Compound, Symmetry, Method, Remark, Result
YAu4Zn2, No. 139, DFT (r2SCAN), -, calculated band gap with SOC 0.00 eV
Sc2IrAgC, No. 123, DFT (r2SCAN), -, real part ε1 of the complex permittivity for 633 nm light 1.6; imaginary part of the dielectric function at 633 nm 17
YRh2B, No. 63, DFT (r2SCAN), elastically unstable, 11 component of the elastic stiffness tensor in Voigt notation 241 GPa; 12 component of the elastic stiffness tensor in Voigt notation 130 GPa; 13 component of the elastic stiffness tensor in Voigt notation 143 GPa; 22 component of the elastic stiffness tensor in Voigt notation 222 GPa; 23 component of the elastic stiffness tensor in Voigt notation 148 GPa; 33 component of the elastic stiffness tensor in Voigt notation 251 GPa
Fe5Al, No. 123, DFT (r2SCAN), -, aluminum site moment -0.13 μB
RbAs2F7, No. 1, DFT (r2SCAN), -, "m*_DOS (electrons) 6.4 mₑ; CB effective density of states at 300 K 4.1e+20 cm^-3; gap to the next-higher conduction band 0.10 eV; effective mass of holes 12 mₑ; m*_DOS,h 9.4 mₑ; hole effective density of states (Nv) at 300 K 7.2e+20 cm^-3"
BaPbF4, No. 123, DFT (r2SCAN), -, energy spacing of the two uppermost valence bands 1.39 eV
C34H28N4, C2/m, r2SCAN+rVV10 shifted to the HSE06 gap, -, calculated absorption onset energy minus bandgap 0.04 eV; absorption threshold for vertical transitions at α = 10 μm⁻¹ 3.36 eV; direct optical absorption coefficient α at λ = 589 nm 0.00 per μm; maximum theoretical PV efficiency for a 0.5-micrometer-thick absorber (direct absorption only) 5.1 %
Ti2PtAgAl2, No. 187, DFT (r2SCAN), -, calculated band gap with SOC 0.00 eV
Cs3La2CeSe6, No. 12, r2SCAN+rVV10, -, electron effective mass 1.00 mₑ
Sc2SnSe4, No. 63, DFT (r2SCAN), -, volume 24.5 Å3/atom
La3Mg4Si4, No. 71, DFT (r2SCAN), -, shear modulus G 46.2 GPa; tensile modulus 112 GPa; Poisson's ratio 0.21; D_calc 4.01 g/cm3; bulk modulus −V(∂P/∂V) 63.4 GPa; universal elastic anisotropy index 0.10
CaRh2Ga5, No. 71, DFT (r2SCAN), -, unscreened Drude plasma frequency ħω_p 4.76 eV; lowest of the three principal unscreened plasma energies 4.19 eV; lowest plasmon excitation energy 14.34 eV; plasmonic quality factor −ε1/ε2 at 633 nm 0.28; absorptance averaged over the solar spectrum in the opaque limit 37 %; luminous transmittance of a 10 nm thick film 24 %
YRh2In5, No. 71, DFT (r2SCAN), -, number of electrons in occupied 5p states per In atom 2.1; normalized first moment of the occupied In 5p projected density of states about EF -3.50 eV
HfTiNiRh, No. 216, DFT (r2SCAN), -, DOS at the Fermi level 0.99 per eV per atom
Sc6Fe5Al7, No. 193, DFT (r2SCAN), -, ΔHf -0.41 eV/atom
NaCl·2H2O, No. 14, r2SCAN+rVV10 shifted to the HSE06 gap, -, zero-frequency electronic refractive index 1.50; optical permittivity ε_opt 2.26; optical constant n at 589 nm 1.52; long-wavelength refractive-index anisotropy 0.007; optical anisotropy Δn (589 nm) 0.008; Vd 58
Zr3Fe7B2, R-3m, DFT (r2SCAN), -, zirconium 4d density of states at the Fermi energy per eV per zirconium atom 0.68; iron 3d density of states at the Fermi energy per eV per iron atom 0.73; boron 2p density of states at the Fermi energy per eV per boron atom 0.24
Ca2Ni3Zn2, No. 12, DFT (r2SCAN), -, smallest nickel–nickel separation d_min 2.39 angstrom; first-neighbor distance r(Ni–Zn) 2.50 angstrom; first-neighbor distance r(Ca–Ni) 2.83 angstrom
Zr2Pt9Ga, No. 123, DFT (r2SCAN), -, zirconium 4d density of states at the Fermi energy per eV per zirconium atom 0.083; platinum 5d density of states at the Fermi energy per eV per platinum atom 0.38; gallium 4s density of states at the Fermi energy per eV per gallium atom 0.008; gallium 4p density of states at the Fermi energy per eV per gallium atom 0.063
TiNiB4, No. 191, DFT (r2SCAN), -, volume 7.9 Å3/atom
LaCoH4, No. 63, DFT (r2SCAN), -, ΔHf -0.55 eV/atom
Y2Te3, Fddd, r2SCAN shifted to the HSE06 gap+SOC, -, refractive index for 589 nm light polarised parallel to the a-axis 3.85; index of refraction for b-polarized light (589 nm) 3.82; real part of the refractive index for E ∥ c at 589 nm 3.83
AgZnCr4S8, No. 216, DFT (r2SCAN), -, silver site moment -0.10 μB; chromium site moment 2.73 μB
Na2CaP4O12, No. 125, DFT (r2SCAN), -, in-plane (ab) electron effective mass 0.50 mₑ; effective electron mass in the c direction 0.57 mₑ